Simulation summary

r2SCAN predicts that LiMnSi [P4/nmm, no. 129] has an energy of formation of -0.19 eV per atom.